{"compound": "interstitial H in the GeO₂/Ge(111) interface region", "system": "d = 6.2 Å into Ge from interface 1, 2-fold Ge coordination for q = +1, 1-fold for q = -1", "method": "TASK", "remark": "one site in one model; a metastable level in HSE06; the same calculation in HSE06 missed its lab check", "Et − Ev (+1/0), Ge [eV]": 0.41, "Et − Ev (0/-1), Ge [eV]": 0.10}
{"compound": "interstitial O in the HfO₂/Ge(001) interface region", "system": "0.5 Å into the Ge from interface 1, the upper (001) face of Ge against HfO2, bonded to 2 Ge at charge +2, bonded to 1 Ge + 1 Hf at charge -2", "method": "HISS", "remark": "one site in one model; includes a wider rearrangement of the stack; not converged with the cell's size; the same calculation in HSE06 missed its lab check", "Et − Ev (+2/0), Ge [eV]": 0.63}